Q: What does HSE12 give for monoclinic AlPt₂Si₂ in C2/m, #12?
A: The N(E) within ~0.2 eV of E_F is 0.195 states/eV per atom.

Task: estimate the DFT-HSE06 result for orthorhombic W₂MoSi₆ in Fmmm, #69.
Answer: computed energy band gap 0.00 eV

Task: estimate the r2SCAN+SOC result for rhombohedral YVN₂ in R3̄m, #166 (lattice fixed to that of YTaN₂).
Answer: N(E) within ~0.2 eV of E_F 0.573 states/eV per atom and mean carrier speed at the Fermi energy 2.569 10⁵ m/s

Task: estimate the BEEF-vdW result for monoclinic RbKAuSb in P2₁/m, #11.
Answer: conduction-band effective mass 0.44 m₀

Task: estimate the r2SCAN+D3(BJ) result for CsNaAg2Te2 in P-3m1.
Answer: mean atomic volume 30.3 Å3/atom

Q: What does DFT-r2SCAN give for monoclinic Li₂YRhO₄ in P2/m, #10?
A: The formation enthalpy is -2.29 eV per atom.

Task: estimate the B3PW91 result for monoclinic Mo₃S₂SeTe₃ in Cm, #8 (P = 6 GPa).
Answer: computed energy band gap 1.24 eV

Q: What does DFT-PBEsol give for LaAlSe2 in Pmn21?
A: The hole conductivity effective mass (directional harmonic mean) is 0.351 m₀, the Voigt–Reuss–Hill shear modulus is 40.43 GPa, the VRH-averaged elastic modulus E is 99.95 GPa, the ν (Hill average) is 0.236 and the polycrystalline longitudinal elastic wave velocity v_l is 4.511 km s⁻¹.